[PBE0@PBE] GaAlN2 (space group R3m), +4.5% shear strain between [11-20] and [1-100]: computed E_g = 4.49 eV
[GFN1-xTB (tight binding)] Mo₃NbS₈ (space group P6̄m2) (remark: doubtful: it relaxed to a cell whose proportions differ from the given one's by over 8%): computed E_g = 0.00 eV
[LDA] ScCdInO₄ (space group R3m): computed E_g = 1.31 eV
[HSE06@PBE] 4H-SiC (space group P6₃mc), -1% (0001) biaxial strain: computed E_g = 3.12 eV; vs measured: unstrained SiC (4H, P63mc): band gap = 3.3 eV (indirect)